Simulation summary

WRuPtNi (space group No. 47) was studied in optB86b-vdW, where its electronic density of states near the Fermi level (within about 0.4 eV) equals 0.872 states/eV per atom.

SnMo3Se2Te6 (space group No. 156) was studied in BEEF-vdW (remark: doubtful), where its electronic density of states near the Fermi level (within about 0.4 eV) equals 0.291 states/eV per atom.